Simulation summary

decomposition of surface-bound CH<sub>2</sub>CHC to surface-bound CHCHC and hydrogen adatom on Ir(100)
functional: optB88-vdW//rev-vdW-DF2
remark: the same calculation in rev-vdW-DF2 missed its lab check
forward barrier E<sub>a</sub>,fwd, referenced to the adsorbed reactant: 0.58 eV

reactant complex of the gas-phase abstraction Cu(acac)2 + Cl → Cu(CH3C(O)CHC(CH2)O)(acac) + HCl, triplet; acac: acetylacetonate
functional: PW6B95-D3(BJ)//ωB97X-D3(BJ)
remark: not checked against measurements
relative enthalpy at 298 K (vs. separated reactants): -94.4 kJ/mol

hydroxylated (-111) surface of monoclinic ZrO<sub>2</sub> with 4.5 bridging OH groups per nm², Hf atom (bonded to 4 N, and to 2 O of the surface) of intact adsorbed Hf(NMe2)4, surface coverage 0.75 nm⁻²
functional: r2SCAN+rVV10
remark: a bond of the surface opens
shortest Hf–N bond: 2.06 Å
largest bonded Hf–N distance: 2.32 Å
shortest Hf(adsorbate)–O(surface) bond length: 2.16 Å
d<sub>max</sub>(Hf–O_surf): 2.23 Å
height z (z = 0 at the top heavy atom of the adsorbate-free surface): 1.4 Å

TaN in P-6m2, Rh migration by the vacancy mechanism, on N's site, paired with a vacancy of N
functional: PBEsol on r2SCAN geometries
remark: not checked against measurements
solute–vacancy binding energy (positive = attractive): 1.07 eV

reaction Ru(hfac)2(CO)2* → Ru(CF3C(O)CC(CF3)O)(hfac)(CO)2* + H* on Ru(0001) precovered with 13.2 Al per nm², 1.59 nm² cell, hfac: hexafluoroacetylacetonate
functional: harmonic transition-state theory on rev-vdW-DF2
remark: this method missed its lab check on clean surfaces' barriers; the surface itself rearranges; an adsorbed state may be short-lived; the barrier may be too high, as the path starts above the reactants' lowest state; the layer rearranges into a higher form than its reference, and a lower one may exist; the search may have missed a lower arrangement of the layer; may be too fast, as any rise to the separated fragments isn't counted
log10 of the rate constant of the forward reaction in s⁻¹ at 200 °C: -2.1
log10 of the rate constant of the forward reaction in s⁻¹ at 300 °C: 0.5
log10 of the rate constant of the forward reaction in s⁻¹ at 400 °C: 2.4

aqueous conversion of [La(C2H4NO2)(OH)(H2O)7]⁺ (tricapped trigonal prismatic, singlet, ligand bound by 1 carboxyl O) to [La(C2H4NO2)(OH)(H2O)6]⁺ (dodecahedral, singlet, ligand bound by 1 carboxyl O), balanced by liquid water; ligand, in any protonation state: glycinate
functional: ωB97M-V/SMD//B3LYP-D4 with no outer waters
remark: not checked against measurements
standard ΔG at 25 °C: -3.3 kJ/mol

bare amorphous Al2O3, ligand transfer O* + NbCl5 → O-NbCl4* + Cl*, which hands Cl to a top Al atom (originally bonded to 3 O), 1.11 nm² cell
functional: ωB97M-V//r2SCAN+rVV10
remark: not checked against measurements; a ligand has nearly transferred in the adsorbed state; one patch of a glass that a learned potential made
initial-state adsorption energy E<sub>ads</sub> (negative values indicate binding): -2.88 eV

tetragonal Ta<sub>4</sub>N<sub>5</sub> in I4/m, H bound to the N vacancy, minimum-energy V_N site, H neighbors: 5 Ta
functional: r²SCAN
Bader charge on H: -0.67 e
V<sub>Bader</sub>(H): 5.7 Å³

wurtzite GaN, iron–fluorine defect pair (Fe<sub>Ga</sub>–F<sub>N</sub>), charge +1, spin 2, about Cs symmetry, nucleus: Ga with 4 N at 1.92 to 1.96 Å, 3.21 Å from the atom with the most spin, mean of 2 alike
functional: r2SCAN on HSE06 geometries
remark: the isotropic part lacks core polarization; in a test radical the isotropic part was over 25% off the all-electron value
A<sub>iso</sub>(⁶⁹Ga): 14.7 MHz
axial hyperfine coupling constant b of ⁶⁹Ga (with A∥ = a + 2b): 1.24 MHz

an O vacancy near the interface of SiO2 on the polar faces of Al0.25Ga0.75N, 1.0 Å into the amorphous SiO2 from interface 1, the metal face, (0001), of Al0.25Ga0.75N against SiO2
functional: HSE06
remark: one site in one model; shallow levels aren't counted; includes a wider rearrangement of the stack
q(E<sub>F</sub> = E<sub>VBM</sub>), Al<sub>0.25</sub>Ga<sub>0.75</sub>N: 2 e
q(E<sub>F</sub> = E<sub>CBM</sub>), Al<sub>0.25</sub>Ga<sub>0.75</sub>N: 0.00 e

HfZrO<sub>4</sub> in Pc, tungsten–silicon defect pair (W<sub>Hf</sub>–Si<sub>Hf</sub>), polar orthorhombic phase, Hf and Zr in alternate (001) planes, charge -1, spin 3/2, about C1 symmetry, nucleus: W with 6 O at 2.06 to 2.18 Å, part of the defect and with the most spin
functional: HSE06
remark: transition-metal guests' couplings missed their lab check; much of the isotropic part may be the PAW potential's error; the PAW potential made test molecules' isotropic parts too large; the orbital term is left out, and may be large; the isotropic part lacks core polarization; in a test radical the isotropic part was over 25% off the all-electron value
A<sub>iso</sub>(¹⁸³W): -128 MHz

wurtzite AlN, vacancy–magnesium defect pair (Va<sub>N</sub>–Mg<sub>Al</sub>), spin-1/2 center with charge +1, near-Cs symmetry
functional: PBEsol on HSE06 geometries
spin population summed over all Al atoms: 0.56 electrons
spin population summed over all Mg atoms: 0.14 electrons
spin population summed over all N atoms: 0.29 electrons

clean Ag(111), ordered monolayer of the phosphonic acid C11H25O4P (R-PO(OH)2 → RPO3H* + ½ H2, R = 11-hydroxyundecyl), molecules packed at 4.63 per nm², 1 to a cell
functional: optB88-vdW on rev-vdW-DF2 geometries
remark: this kind of calculation missed its lab check; such changes were mostly too negative; noisy by about 0.05 eV
work function difference (coated minus uncoated): -0.30 eV

amorphous Si3N4 with 4.3 NH2 and 4.3 NH per nm², band of the antisymmetric Si-N stretch of N bonded to three Si (mixed with the skeletal bend at Si bonded to four N and Si; one mode per cell) at the reacting site after the step N-H* + SiMe3(NMe2) → N-SiMe3* + HNMe2, 1.2 nm² cell
functional: rev-vdW-DF2
remark: such values missed their lab check in r2SCAN+rVV10; one small patch, and a learned potential made the glass; the product may have lower forms
harmonic frequency: 1055 cm⁻¹

polar o-phase HfO<sub>2</sub> (Pca21, No. 29) with Se at an anion-site fraction of 1.56%, no applied stress or strain, modeled with a Hf<sub>32</sub>O<sub>63</sub>Se cell
functional: r2SCAN+rVV10
mean q<sub>B</sub>(Hf): 2.72 e
mean q<sub>B</sub>(O): -1.36 e
mean q<sub>B</sub>(Se): -1.03 e

mono-H-terminated Si(111), one H per top-layer Si, etch step (*Si)GeBr3 + H(g) → *Si• + GeHBr3(g) (H• breaking the last Ge-Si back bond, from the Ge side), 1.15 nm² surface cell
functional: HSE06-D3(BJ)//r2SCAN+rVV10 with a CCSD(T) cluster correction
remark: this method missed its lab check on barriers; its electronic state is in doubt; semilocal DFT tends to lower or remove radicals' barriers
reverse barrier from the adsorbed products: 1.24 eV